First-principles data

vdW-DF3-opt2 predicts that the (1 0 0) surface of lead cadmium telluride (PbCd4Te5) [Imm2] (t_film = 6.9 Å) (remark: doubtful: it includes the strain energy of another functional's geometry) has a surface energy of 0.30 J/m2.
HSE06 predicts that α-Ti [P63/mmc] has a density of states within about 0.4 eV of the Fermi level of 0.703 states/eV per atom.
PET-OMAD-S (machine-learned potential) gives the (10-10) surface of Ca-Zn-Pb compound Ca5ZnPb3 [P6_3/mcm] (t_film = 8.1 Å) a surface energy of 0.68 J/m2.
r2SCAN+D3(BJ)-ATM gives the Mg-Pt-Zn-In compound Mg4Pt4ZnIn3 [P-43m] a volume of 20.2 Å³/atom.